Computed values

At the DFT (r2SCAN) level, Ti3MoGe2 in P-3m1 shows a density of 6.922 g/cm³, a mean distance to the nearest neighbour of 2.619 Å, a lattice constant a of 4.479 Å, a lattice constant c of 5.313 Å and a mean distance from the Ge site to its 14 nearest neighbours of 2.946 Å. At the DFT (PBEsol) level, ordered Zn0.5Hg0.5SiP2 in I-4 shows a density of 4.688 g/cm³, a mean distance to the nearest neighbour of 2.298 Å, a lattice constant a of 5.476 Å, a lattice constant c of 10.54 Å and a mean distance from the Zn site to its 4 nearest neighbours of 2.367 Å. According to DFT (r2SCAN), TaS2 in P21/c has a density of 6.676 g/cm³, a mean distance to the nearest neighbour of 2.369 Å, a lattice constant a of 6.808 Å, a lattice constant b of 5.978 Å, a lattice constant c of 6.842 Å and a β of the conventional cell of 118.9 °. In experiments on TaS2 (hexagonal), the density is 6.86 g/cm³ (298 K). At the HSE06+D3 level, Ge2H4O2SSe in Pc shows a density of 3.255 g/cm³, a mean distance to the nearest neighbour of 1.606 Å, a lattice constant a of 5.735 Å, a lattice constant b of 6.283 Å, a lattice constant c of 8.649 Å and a β of the conventional cell of 106.9 °. At the r2SCAN+D3(BJ) level, ordered In0.75Ga0.25Te in P3m1 shows a density of 5.556 g/cm³, a mean distance to the nearest neighbour of 2.749 Å, a lattice constant a of 4.252 Å, a lattice constant c of 17.65 Å and a mean distance from the Te site to its 3 nearest neighbours of 2.805 Å. At the HSE06+D3 level, InS in P-3m1 shows a density of 4.535 g/cm³, a mean distance to the nearest neighbour of 2.517 Å, a lattice constant a of 3.879 Å, a lattice constant c of 8.255 Å and a mean distance from the In site to its first shell of neighbours of 2.517 Å. Experiment gives InS (Pnnm) a density of 5.18 g/cm³. At the r2SCAN+D3(BJ) level, NbW3S4Se4 in Imm2 shows a density of 7.681 g/cm³, a mean distance to the nearest neighbour of 2.456 Å, a lattice constant a of 3.273 Å, a lattice constant b of 25.38 Å, a lattice constant c of 5.665 Å and a mean distance from the Nb site to its 6 nearest neighbours of 2.522 Å. According to DFT (r2SCAN), ordered Ta0.5Nb0.5CrCo in Imm2 has a density of 10.59 g/cm³, a mean distance to the nearest neighbour of 2.490 Å, a lattice constant a of 4.646 Å, a lattice constant b of 4.899 Å, a lattice constant c of 6.831 Å and a mean distance from the Co site to its 6 nearest neighbours of 2.417 Å. At the DFT (PBEsol) level, Gd3YCd12 in P-6m2 shows a density of 8.722 g/cm³, a mean distance to the nearest neighbour of 3.068 Å, a lattice constant a of 6.551 Å, a lattice constant c of 9.782 Å and a mean distance from the Y site to its 12 nearest neighbours of 3.201 Å. At the DFT (r2SCAN) level, KLaHf2O6 in Amm2 shows a density of 7.628 g/cm³, a mean distance to the nearest neighbour of 2.187 Å, a lattice constant a of 8.237 Å, a lattice constant b of 5.768 Å, a lattice constant c of 5.782 Å and a mean distance from the La site to its 5 nearest neighbours of 2.642 Å. According to DFT (r2SCAN), Fe2S3N in C2/m (C2/m-ordered, unlike-pair fraction 0%) has a density of 4.712 g/cm³, a mean distance to the nearest neighbour of 2.005 Å, a lattice constant a of 8.973 Å, a lattice constant b of 6.632 Å, a lattice constant c of 6.884 Å and a β of the conventional cell of 130.2 °. At the hybrid DFT (HSE06) level, Ag3PO4 in P-43n (+1.5% biaxial strain in the (001) plane) shows a density of 6.177 g/cm³, a mean distance to the nearest neighbour of 1.861 Å, a shortest distance from O to its first shell of neighbours of 1.547 Å, a longest distance from O to its first shell of neighbours of 1.547 Å and a strain normal to the (001) plane of -1.786 %. Experiment gives unstrained Ag3PO4 (P-43n) a density of 6.37 g/cm³. According to DFT (r2SCAN), Hf3Pt in Cmcm has a density of 14.69 g/cm³, a mean distance to the nearest neighbour of 2.726 Å, a lattice constant a of 3.287 Å, a lattice constant b of 11.07 Å, a lattice constant c of 9.077 Å and a mean distance from the Pt site to its 6 nearest neighbours of 2.732 Å. According to r2SCAN+rVV10, LaFeO3 in P4mm has a density of 6.753 g/cm³, a mean distance to the nearest neighbour of 2.069 Å, a lattice constant a of 3.893 Å, a lattice constant c of 3.938 Å and a mean distance from the La site to its 4 nearest neighbours of 2.613 Å. When LaFeO3 (orthorhombic perovskite, Pbnm setting, Pnma) is measured, the density is 6.656 g/cm³ (X-ray density). At the DFT (r2SCAN) level, PtGe4S3Te2 in I4mm shows a density of 6.245 g/cm³, a mean distance to the nearest neighbour of 2.531 Å, a lattice constant a of 3.866 Å and a mean distance from the Pt site to its 6 nearest neighbours of 2.649 Å. According to hybrid DFT (HSE06), SrCa2TeN4 in Pmn21 has a density of 3.985 g/cm³, a mean distance to the nearest neighbour of 2.094 Å, a lattice constant a of 7.834 Å, a lattice constant b of 6.467 Å, a lattice constant c of 5.781 Å and a mean distance from the Te site to its 4 nearest neighbours of 1.934 Å. According to DFT (r2SCAN), ordered Cs0.5K0.5GeSb in P3m1 has a density of 4.519 g/cm³, a mean distance to the nearest neighbour of 3.027 Å, a lattice constant a of 4.200 Å, a lattice constant c of 13.49 Å and a mean distance from the Sb site to its 3 nearest neighbours of 2.750 Å. According to DFT (r2SCAN), Sr4Cu6AlGa in Fmm2 has a density of 4.950 g/cm³, a mean distance to the nearest neighbour of 2.722 Å, a lattice constant a of 8.654 Å, a lattice constant b of 8.706 Å, a lattice constant c of 14.76 Å and a mean distance from the Cu site to its 3 nearest neighbours of 2.478 Å. According to DFT (r2SCAN), ordered ZrNiSi0.75Ge0.25 in Pm has a density of 6.969 g/cm³, a mean distance to the nearest neighbour of 2.482 Å, a lattice constant a of 6.491 Å, a lattice constant b of 3.819 Å, a lattice constant c of 7.271 Å and a β of the conventional cell of 90.25 °. At the DFT (r2SCAN) level, Pt2AgCuAl6 in P3m1 shows a density of 7.526 g/cm³, a mean distance to the nearest neighbour of 2.507 Å, a lattice constant a of 4.228 Å, a lattice constant c of 10.31 Å and a mean distance from the Pt site to its 11 nearest neighbours of 2.699 Å. At the r2SCAN+D3(BJ) level, ordered Hf0.5Ti0.5Se2 in C2/m shows a density of 6.382 g/cm³, a mean distance to the nearest neighbour of 2.584 Å, a lattice constant a of 13.75 Å, a lattice constant b of 3.652 Å, a lattice constant c of 6.321 Å and a β of the conventional cell of 117.3 °. According to DFT (r2SCAN), CrCdO6I in P-31m has a density of 5.682 g/cm³, a mean distance to the nearest neighbour of 2.012 Å, a lattice constant a of 5.225 Å and a lattice constant c of 9.573 Å. According to DFT (r2SCAN), Pt3Ge in P63/mmc has a density of 17.91 g/cm³, a mean distance to the nearest neighbour of 2.718 Å, a lattice constant a of 5.667 Å, a lattice constant c of 4.385 Å and a mean distance from the Pt site to its 12 nearest neighbours of 2.788 Å. According to DFT (PBEsol), fluorite-type NpH2 (+0.8% (001) biaxial strain) (remark: not the ground state) has a density of 11.65 g/cm³, a mean distance to the nearest neighbour of 2.229 Å, a shortest distance from Np to its first shell of neighbours of 2.229 Å, a longest distance from Np to its first shell of neighbours of 2.229 Å and a strain normal to the (001) plane of -1.321 %. As measured, unstrained NpH2 (fluorite, Fm-3m) has a density of 10.41 g/cm³. According to DFT (r2SCAN), TaCo3 in Pmmn has a density of 12.14 g/cm³, a mean distance to the nearest neighbour of 2.445 Å, a lattice constant a of 4.200 Å, a lattice constant b of 4.979 Å, a lattice constant c of 4.678 Å and a mean distance from the Co site to its 12 nearest neighbours of 2.586 Å. Experimentally, TaCo3 (α, Cu3Au type, Pm-3m) has a density of 12.25 g/cm³ (X-ray density, metastable phase, X-ray diffraction). At the DFT (r2SCAN) level, Cr3Si-type V3Ge (uniaxial [110] strain of +1.5%) shows a density of 7.019 g/cm³, a mean distance to the nearest neighbour of 2.430 Å, a shortest distance from Ge to its first shell of neighbours of 2.644 Å, a longest distance from Ge to its first shell of neighbours of 2.657 Å and a mean transverse strain of -0.537 %. According to DFT (r2SCAN), Nb2MoIr in P4/mmm has a density of 11.96 g/cm³, a mean distance to the nearest neighbour of 2.767 Å, a lattice constant a of 3.231 Å, a lattice constant c of 6.300 Å and a mean distance from the Ir site to its 8 nearest neighbours of 2.792 Å. At the DFT (PBEsol) level, Bi4Se3 in R-3m shows a density of 8.596 g/cm³, a mean distance to the nearest neighbour of 2.954 Å, a lattice constant a of 4.264 Å, a lattice constant c of 39.49 Å and a mean distance from the Se site to its first shell of neighbours of 2.978 Å. In the lab, Bi4Se3 (R-3m) shows a = 4.27, c = 40 Å (hexagonal axes, R-3m, single crystal, X-ray diffraction). According to DFT (r2SCAN), PtTeSe in Pmn21 has a density of 9.486 g/cm³, a mean distance to the nearest neighbour of 2.618 Å, a lattice constant a of 4.017 Å, a lattice constant b of 5.587 Å, a lattice constant c of 6.267 Å and a mean distance from the Pt site to its 6 nearest neighbours of 2.640 Å. According to DFT (PBEsol), Zn9Ni2Au in P4/mmm has a density of 9.466 g/cm³, a mean distance to the nearest neighbour of 2.588 Å, a lattice constant a of 3.787 Å, a lattice constant c of 11.04 Å and a mean distance from the Zn site to its 12 nearest neighbours of 2.654 Å. At the DFT (r2SCAN) level, LaPd5Al4 in P4/mmm shows a density of 8.137 g/cm³, a mean distance to the nearest neighbour of 2.657 Å, a lattice constant a of 3.124 Å, a lattice constant c of 16.29 Å and a mean distance from the La site to its 14 nearest neighbours of 3.263 Å. At the DFT (r2SCAN) level, In6O3N2 in C2/m shows a density of 7.627 g/cm³, a mean distance to the nearest neighbour of 2.313 Å, a lattice constant a of 5.784 Å, a lattice constant b of 10.26 Å, a lattice constant c of 5.719 Å and a β of the conventional cell of 101.1 °.